Computed values

[r2SCAN+rVV10] monoclinic C₈H₁₀Cu₂F₄N₄O₂ (P2₁/c): bulk over shear modulus = 2.89, longitudinal sound speed = 4.29 km/s, transverse sound speed = 2.09 km/s, mean sound speed = 2.34 km/s, Debye temperature = 335 K, minimum lattice thermal conductivity = 1.1 W/(m K)
[r2SCAN] orthorhombic intermetallic YRuCu (Imma): mean Bader basin volume (Y) = 14.9 Å³, mean Bader basin volume (Ru) = 20.7 Å³, mean Bader basin volume (Cu) = 15.3 Å³
[r2SCAN] trigonal cerium aluminum silicide (CeAlSi₂) (P3̄m1): states at the Fermi level per eV per atom of its element (Ce 5d) = 0.35, states at the Fermi level per eV per atom of its element (Ce 4f) = 0.66, states at the Fermi level per eV per atom of its element (Al 3p) = 0.077, states at the Fermi level per eV per atom of its element (Si 3p) = 0.12
[r2SCAN] rhombohedral thallium silver indium fluoride (Tl₂AgIn₃F₁₂) (R3̄m): electron effective mass = 1.80 m_e